1. triclinic CaGe₂O₅: SCAN median optical transition energy 10.51 eV
2. CdHfF6 (space group P4/mmm), P4/mmm order with 67% unlike pairs: r²SCAN median optical transition energy 12.67 eV, total-energy difference E − E(ordered Fm3̄m) 63.42 meV atom⁻¹
3. SiO2 (space group P6322), -1.6% uniaxial strain along [11-20]: r²SCAN median optical transition energy 14.37 eV
4. CaBi₂TiO₆ (space group R3, No. 146): r²SCAN median optical transition energy 6.220 eV